Computed values

At the a mean-field microkinetic model on optB88-vdW//rev-vdW-DF2 (worse than guessing on published processes) level, thermal ALD of Mo on Mo(110) using Mo(acac)3 and HCOOH (doses: 10 Pa for 2 s then 100 Pa for 10 s, with 5 s purges, acac: acetylacetonate) (remark: this model missed its lab check; the precursor already loosens a ligand as it lands; the model has no sink for the precursor's carbon, so any that stays limits growth; saturation is unsure, as dense layers rebuild the surface; no growth of Mo, with solid MoO2 favoured; that may be false, as this functional puts deposition too far uphill) shows a net Mo atom uptake per ALD cycle at 200 °C of 0.00 atoms/nm².